HfAl₂O₅ (amorphous), reaction Al-O + HF → Al-F + H-O of one molecule with one Al-O bond, product of attack at the Al of one AlO6 unit, on a typical 1.84 Å bond whose leaving O was shared by 3 Al at 98° and 105° to it | r2SCAN+rVV10 (remark: a learned potential made the glass; other bonds change too; the molecule splits at another bond first; the attacked bond doesn't fully break) | Bader charge of the attacked Al: 2.52 e | Bader charge of the leaving O: -1.50 e | Bader charge of the molecule's F: -0.85 e | Bader charge of the transferred H: 0.64 e
amorphous Al2O3, reaction Al-O + HF → Al-F + H-O of one molecule with one Al-O bond, at one 1.85 Å bond picked for a low transition state, with the attacked Al bonded to 5 O, and the leaving O to 3 Al at angles of 92° and 145° to the bond, at the transition state | r2SCAN+rVV10 (remark: a learned potential made the glass; the attacked bond doesn't fully break) | Bader charge of the attacked Al: 2.51 e | Bader charge of the leaving O: -1.59 e | Bader charge of the molecule's F: -0.83 e | Bader charge of the transferred H: 0.67 e
Zr₂Al₂O₇ (amorphous), reaction Al-O + NH3 → Al-NH2 + H-O of one molecule with one Al-O bond, at one 1.85 Å bond picked for a low transition state, with the attacked Al bonded to 5 O, and the leaving O to 1 Al and 3 Zr at angles of 91°, 101° and 110° to the bond, in the product | r2SCAN+rVV10 (remark: a learned potential made the glass; other bonds change too; the attacked bond doesn't fully break) | Bader charge of the attacked Al: 2.51 e | Bader charge of the leaving O: -1.42 e | Bader charge of the molecule's N: -1.55 e | Bader charge of the transferred H: 0.63 e